Calculated properties

With DFT-LDA, we obtain for InSiGeNbO8 (I-4m2) (remark: doubtful: it includes the strain energy of another functional's geometry) an energy of mixing ΔE_mix (reference states: InSi2NbO8 and InGe2NbO8, both in space group I-4m2) of 6.824 meV atom⁻¹.